crystal & system & functional & remark & result \\
\hline
a-SiO2 (4.1 OH/nm²) & MoO2Cl2 adsorbed on a full inhibitor layer of (dimethylamino)dimethyl(3,3,3-trifluoropropyl)silane (bound by SiMe2(C2H4CF3)(NMe2) + H* → SiC5H10F3* + C2H7N; 2.1 per nm²), 1.45 nm² surface unit cell & ωB97M-V//r2SCAN+rVV10 & not checked against measurements; one patch of a glass that a learned potential made; the slab has a lower form & molecular adsorption energy (negative if bound) -0.54 eV \\
amorphous Ta2O5 with 4.7 OH per nm² & reaction [C4H10O3P]* + Ru(tmm)(CO)3 → [C4H10O3P]Ru(tmm)(CO)2* + CO (Ru(tmm)(CO)3 = tricarbonyl(trimethylenemethane)ruthenium) at a full inhibitor layer of butylphosphonic acid (bound by BuPO3H2 + OH* → PC4H10O3* + H2O; 4.7 per nm²), 1.27 nm² cell & optB88-vdW//r2SCAN+rVV10 & not checked against measurements; one patch of a glass that a learned potential made; the slab has a lower form & reaction energy (from the separated reactants to the adsorbed products) 1.99 eV \\
pristine (100) surface of TiN & reaction [C6H5N]H* + Mn(iPr-amd)2 → [C6H5N]Mn(iPr-amd)* + HiPr-amd (Mn(iPr-amd)2 = bis(N,N'-diisopropylacetamidinato)manganese) at a full inhibitor layer of aniline (bound by aniline → C6H6N* + ½ H2; 4.5 per nm²), less one molecule per cell,, in-plane cell area 1.78 nm², pressure of the gas 10 Pa & transition-state theory on optB88-vdW//r2SCAN+rVV10 & not checked against measurements; a higher saddle may lie on the way; an unconfirmed saddle; with estimated vibrations & Arrhenius activation energy of the reaction from the adsorbed state (250 °C) 2.88 eV; log10 of the rate constant of the reaction from the adsorbed state in s⁻¹ (250 °C) -15.7; log10 of the reverse rate constant in s⁻¹ (250 °C) 10.7; log10 of the reaction probability per collision (250 °C) -26.1 \\
amorphous HfO2 with 6.7 F per nm² & HfCl4 adsorbed on a full inhibitor layer of aniline (bound by aniline → aniline*; 3.3 per nm²), 1.19 nm² cell, gas at 10 Pa & transition-state theory on HSE06-D3(BJ)//r2SCAN+rVV10 & not checked against measurements; one patch of a glass that a learned potential made; the slab has a lower form; with estimated vibrations & log10 of the equilibrium fractional coverage by the intact molecule, ignoring reactions (250 °C) -6.9 \\
Ru(0001), with a quarter layer of O in hcp hollows (2×2) & reaction HfCl4 → HfCl3* + Cl* at a full inhibitor layer of aniline (bound by aniline → C6H6N* + ½ H2; 4.0 per nm²), less one molecule per cell,, 1.76 nm² cell & rev-vdW-DF2//r2SCAN+rVV10 & not checked against measurements & reaction energy (from the separated reactants to the adsorbed products) -2.22 eV \\
bare W(110) & pentakis(dimethylamido)tantalum adsorbed on a full inhibitor layer of butanethiol (bound by BuSH → C4H9S* + ½ H2; 6.1 per nm²), less one molecule per cell,, 1.48 nm² cell, gas at 10 Pa & transition-state theory on optB88-vdW//r2SCAN+rVV10 & not checked against measurements; the reference layer relaxed to a lower form; with estimated vibrations & log10 of the equilibrium fractional coverage by the intact molecule, ignoring reactions (250 °C) -8.0 \\
Mo(110)-(2×1)-O (0.5 ML, threefold hollow sites) & reaction MoCl5 → MoCl4* + Cl* at a full inhibitor layer of butanethiol (bound by BuSH → C4H9S* + ½ H2; 5.0 per nm²), less one molecule per cell,, in-plane cell area 1.82 nm², pressure of the gas 10 Pa & transition-state theory on r2SCAN+rVV10 & not checked against measurements; an unconfirmed saddle; each molecule is taken to wait as the bound ion; the adsorbed precursor is ionized, so this holds only at about one per cell; the reference layer relaxed to a lower form; with estimated vibrations & Arrhenius activation energy of the reaction from the adsorbed state (400 °C) 0.21 eV; log10 of the prefactor of the reaction from the adsorbed state in s⁻¹ (400 °C) 12.3; log10 of the rate constant of the reaction from the adsorbed state in s⁻¹ (400 °C) 10.8; log10 of the forward rate per site in s⁻¹, ignoring the reverse reaction (400 °C) 4.1 \\
amorphous MoO3 slab with a surface OH density of 4.1 per nm², modeling the native oxide on molybdenum & reaction Ru(tmm)(CO)3 → Ru(tmm)(CO)2* + CO (Ru(tmm)(CO)3 = tricarbonyl(trimethylenemethane)ruthenium), 1.46 nm² surface unit cell & HSE06-D3(BJ)//r2SCAN+rVV10 & not checked against measurements; its electronic state is in doubt; one patch of a glass that a learned potential made & reaction energy (from the separated reactants to the adsorbed products) 0.50 eV; reaction energy (from the separated reactants to the separated products) 0.68 eV \\
clean (111) facet of Cu & dicobalt hexacarbonyl tert-butylacetylene adsorbed on a full inhibitor layer of aniline (bound by aniline → C6H6N* + ½ H2; 5.4 per nm²), less one molecule per cell,, in-plane cell area 1.48 nm², pressure of the gas 10 Pa & transition-state theory on rev-vdW-DF2//r2SCAN+rVV10 & not checked against measurements; with estimated vibrations & log10 of the equilibrium fractional coverage by the intact molecule, ignoring reactions (250 °C) -8.8 \\
a-Si3N4 with 4.3 NH2/nm² and 4.3 NH/nm² & Mo(CO)6 adsorbed on a full inhibitor layer of octylphosphonic acid (bound by OctPO3H2 + NH2* → PC8H18O3* + NH3; 4.3 per nm²), less one molecule per cell,, 1.16 nm² surface unit cell & transition-state theory on ωB97M-V//r2SCAN+rVV10 & not checked against measurements; one patch of a glass that a learned potential made; the reference layer relaxed to a lower form; the slab has a lower form; with estimated vibrations & Arrhenius activation energy of molecular desorption (250 °C) 0.42 eV; log10 of the rate constant of molecular desorption in s⁻¹ (150 °C) 11.3; log10 of the rate constant of molecular desorption in s⁻¹ (250 °C) 12.3; log10 of the rate constant of molecular desorption in s⁻¹ (350 °C) 13.0 \\
amorphous WO3 with 4.1 × 10¹⁴ OH/cm² (model of W native oxide) & tricarbonyl(1,3-cyclohexadiene)ruthenium adsorbed, 1.46 nm² surface unit cell & transition-state theory on r2SCAN+rVV10 & not checked against measurements; one patch of a glass that a learned potential made & Arrhenius activation energy of molecular desorption (250 °C) 0.68 eV; log10 of the prefactor of molecular desorption in s⁻¹ (250 °C) 17.8; log10 of the rate constant of molecular desorption in s⁻¹ (150 °C) 9.7; log10 of the rate constant of molecular desorption in s⁻¹ (250 °C) 11.3; log10 of the rate constant of molecular desorption in s⁻¹ (350 °C) 12.3; log10 of the rate constant of molecular desorption in s⁻¹ (450 °C) 13.0 \\
bare Ta(110) & HfCl4 adsorbed on a full inhibitor layer of aniline (bound by aniline → C6H6N* + ½ H2; 2.4 per nm²), 1.23 nm² cell & r2SCAN+rVV10 & - & shortest distance from the molecule's Cl to an inhibitor's H 2.30 Å; shortest distance from the molecule's Hf to an inhibitor's C 2.31 Å; height of the precursor's Hf above the undisturbed layer's top heavy atom 2.3 Å; net Bader charge of the adsorbed molecule -0.27 e \\